orthorhombic Sn2S3Te (space group Pmn2_1, #31) / r²SCAN+rVV10 (remark: doubtful: it includes the strain energy of another functional's geometry) / energy of formation: -0.43 eV per atom